Calculated properties

[DFT-PBEsol] CdFeOS [R3m, No. 160], -0.5% uniaxial strain along [0001]: mean lateral strain ε_lat = 0.252 %
[DFT-PBEsol] HfTa5C6 [P-3m1], -2.4% uniaxial strain along [0001]: mean lateral strain ε_lat = 0.640 %